First-principles data

β-Li₃PO₄, O monovacancy, site 2a at 0 0.82 0.83 | r2SCAN with HSE06 band edges (remark: further charges may be stable) | double donor level (+/2+) above E_v: 2.46 eV | double donor level (+/2+) below E_c: 5.55 eV | donor level (0/+) above E_v: 2.71 eV | donor level (0/+) below E_c: 5.30 eV
Ba₂Si₅N₈ in Pmn2₁, #31, substitutional P impurity at the Si site, site 2a at 0 0.95 0.69 | DD-RSH-CAM (remark: further charges may be stable) | transition level (−/+) above E_v: 4.71 eV | transition level (−/+) below E_c: 0.21 eV
Janus SnSeS, H at an interstitial site | DD-RSH-CAM (remark: further charges may be stable) | donor level (0/+) above E_v: 1.84 eV | donor level (0/+) below E_c: 0.03 eV
ScTaO₄ in Pnc2, #30, Sc monovacancy | HSE06 (remark: further charges may be stable) | transition level (0/2+) above E_v: 1.11 eV | transition level (0/2+) below E_c: 4.13 eV | transition level (3−/0) above E_v: 1.73 eV | transition level (3−/0) below E_c: 3.51 eV
Pb5O4(SO4) in P21/c, Mn on Pb's site, site 4e at 0.38 0.06 0.62 | HSE06 | triple donor level (2+/3+) above E_v: 0.19 eV | triple donor level (2+/3+) below E_c: 3.26 eV | double donor level (+/2+) above E_v: 0.29 eV | double donor level (+/2+) below E_c: 3.16 eV | donor level (0/+) above E_v: 0.85 eV | donor level (0/+) below E_c: 2.59 eV
sinoite (Si₂N₂O), O monovacancy complexed with a Si monovacancy | r2SCAN (remark: the host may rearrange around v_O–v_Si(+2); a lower state of v_O–v_Si(+2) may be missing) | transition level (0/2+) above E_v: 1.04 eV
ScInS₃ in Cmc2₁, #36, S monovacancy, site 4a at 0 0.27 0.27 | HSE06 (remark: further charges may be stable) | transition level (0/2+) above E_v: 1.36 eV | transition level (0/2+) below E_c: 1.32 eV
NaLi₃SiO₄ in I4₁/a, #88, substitutional Tm impurity at the Na site | r2SCAN with HSE06 band edges (remark: further charges may be stable; 4f levels left out) | double donor level (+/2+) above E_v: 5.16 eV | double donor level (+/2+) below E_c: 1.32 eV | donor level (0/+) above E_v: 5.72 eV | donor level (0/+) below E_c: 0.75 eV